We ran HSE06 on tetragonal WPtCu (space group #129) (remark: without LO-TO splitting) and found that its ω_max(Γ) is 228 cm^-1.